Crystal	Case	Theory	Remark	Result
CH₂NH* dissociation to CH₂N* + H* at the (111) surface of copper	-	r2SCAN+rVV10//rev-vdW-DF2	the same calculation in rev-vdW-DF2 missed its lab check	energy barrier for the surface reaction from the adsorbed initial state 1.28 eV; transition-state level on the energy profile, with the gas-phase reactant as zero 0.35 eV
the reaction Ti(C2H4)F3* → TiF3* + C2H4* on Al-terminated γ-TiAl(110)	-	RPBE//rev-vdW-DF2	the top lies below the separated reactants or products	energy barrier for the surface reaction from the adsorbed initial state 0.79 eV
the reaction MoHCp(CO)3* → MoHCp(CO)2* + CO* on Mo(110)	-	r2SCAN+rVV10//rev-vdW-DF2	the same calculation in rev-vdW-DF2 missed its lab check; it probably has a faster way to split	energy barrier for the surface reaction from the adsorbed initial state 0.01 eV; transition-state level on the energy profile, with the gas-phase reactant as zero -5.97 eV
hydrogen loss from adsorbed SiH₂Br (SiH₂Br* → SiHBr* + H*) on the Mo/Si-terminated (110) slab of tetragonal MoSi₂	-	rev-vdW-DF2	this method missed its lab check; a lower path, on which other bonds change too, may exist; further bonds break past the saddle	energy barrier for the surface reaction from the adsorbed initial state 0.49 eV
reaction Ti(N(CH3)2)Cl2* → Ti(N(CH3)2)Cl* + Cl* on Si-terminated C54-TiSi2(111)	-	rev-vdW-DF2	this method missed its lab check	energy barrier for the surface reaction from the adsorbed initial state 0.45 eV
the reaction RhCl(PF3)2* → Rh(PF3)2* + Cl* on Rh(111) precovered with 5.1 H per nm²	1.57 nm² cell	rev-vdW-DF2	this method missed its lab check on clean surfaces' barriers; it may split as it lands	energy barrier for the surface reaction from the adsorbed initial state 0.12 eV
CH₃C(CH₂)CHC(CH₂)CH₂* dissociation to CH₃C(CH)CHC(CH₂)CH₂* + H* at the (10-15) surface of ruthenium	-	optB88-vdW//rev-vdW-DF2	the same calculation in rev-vdW-DF2 missed its lab check	energy barrier for the surface reaction from the adsorbed initial state 0.80 eV
the reaction Ni(EtCp)* → Ni(cyclo[C(CHCH3)CHCHCHCH])* + H* on Al/Ni-terminated NiAl(110)	-	r2SCAN+rVV10//rev-vdW-DF2	the same calculation in rev-vdW-DF2 missed its lab check	energy barrier for the surface reaction from the adsorbed initial state 1.07 eV
splitting of surface-bound PO into adsorbed oxygen and phosphorus atoms on Si-terminated Mo₃Si(110)	-	RPBE//rev-vdW-DF2	the saddle has no imaginary mode on a rigid slab	energy barrier for the surface reaction from the adsorbed initial state 0.19 eV
surface dissociation step CCN* + * → C2* + N* on Al/Co-terminated CoAl(110)	-	optB88-vdW//rev-vdW-DF2	the same calculation in rev-vdW-DF2 missed its lab check	energy barrier for the surface reaction from the adsorbed initial state 1.48 eV
CHNH₂_ad → CHNH_ad + H_ad on the (010) facet of ScSi terminated by both Sc and Si (axis lengths c < a < b)	-	optB88-vdW//rev-vdW-DF2	the same calculation in rev-vdW-DF2 missed its lab check	energy barrier for the surface reaction from the adsorbed initial state 0.83 eV
loss of one N(CH₃)₂ ligand from Al(N(CH₃)₂)2F* to form Al(N(CH₃)₂)F* and N(CH₃)₂* on aluminum-terminated RuAl(100)	-	RPBE//rev-vdW-DF2	-	energy barrier for the surface reaction from the adsorbed initial state 1.16 eV; transition-state level on the energy profile, with the gas-phase reactant as zero -0.77 eV
SiIOCH₃* → CH₃O* + SiI* on Si-terminated TaSi₂(10-12)	-	optB88-vdW//rev-vdW-DF2	the same calculation in rev-vdW-DF2 missed its lab check; a pose with a barely broken bond is lower	energy barrier for the surface reaction from the adsorbed initial state 0.02 eV
the reaction SiF2* → SiF* + F* on Si-terminated IrSi(011) (axes b < a < c)	-	optB88-vdW//rev-vdW-DF2	the same calculation in rev-vdW-DF2 missed its lab check	energy barrier for the surface reaction from the adsorbed initial state 0.43 eV; transition-state level on the energy profile, with the gas-phase reactant as zero -2.31 eV
reaction TiCpN* → Ti(Cp)* + N* on N/Ti-terminated TiN(100)	-	RPBE//rev-vdW-DF2	-	energy barrier for the surface reaction from the adsorbed initial state 2.80 eV
the reaction HCHO* → HCO* + H* on Si-terminated tetragonal WSi2(112)	-	rev-vdW-DF2	this method missed its lab check	energy barrier for the surface reaction from the adsorbed initial state 1.12 eV; transition-state level on the energy profile, with the gas-phase reactant as zero -0.75 eV
CH₂C(O)CHC(C)O* dissociation into CH₂C(O)CHCO* and C* on Co(0001)	-	rev-vdW-DF2	this method missed its lab check	energy barrier for the surface reaction from the adsorbed initial state 0.93 eV
SiClCH₃* → CH₃* + SiCl* on Si-terminated NbSi₂(10-12)	-	r2SCAN+rVV10//rev-vdW-DF2	the same calculation in rev-vdW-DF2 missed its lab check; the surface itself rearranges	energy barrier for the surface reaction from the adsorbed initial state 1.02 eV
BHCl₂* dissociation to BCl₂* + H* at the (111) surface of iridium	-	optB88-vdW//rev-vdW-DF2	the same calculation in rev-vdW-DF2 missed its lab check; the saddle is mainly another motion than the bond's breaking	energy barrier for the surface reaction from the adsorbed initial state 0.24 eV; transition-state level on the energy profile, with the gas-phase reactant as zero -1.01 eV
the reaction MoO2(NH3)* → MoO2(NH2)* + H* on Mo/N-terminated β-Mo2N(001)	-	RPBE//rev-vdW-DF2	-	energy barrier for the surface reaction from the adsorbed initial state 1.53 eV
the reaction CHOH* → CH* + OH* on Al/Sc-terminated Al3Sc(111)	-	r2SCAN+rVV10//rev-vdW-DF2	the same calculation in rev-vdW-DF2 missed its lab check	energy barrier for the surface reaction from the adsorbed initial state 0.47 eV
reaction Ti(N(CH3)2)* → Ti* + N(CH3)2* on Si-terminated TiSi(210) (axes b < c < a)	-	r2SCAN+rVV10//rev-vdW-DF2	the same calculation in rev-vdW-DF2 missed its lab check	energy barrier for the surface reaction from the adsorbed initial state 1.20 eV
dissociation of CH₃CH₂CH₃* into CH₃CH₂CH₂* and H* on the Si-terminated HfSi(210) surface (lattice parameters b < c < a)	-	RPBE//rev-vdW-DF2	the reactant is unbound in this method, so this means little	energy barrier for the surface reaction from the adsorbed initial state 1.33 eV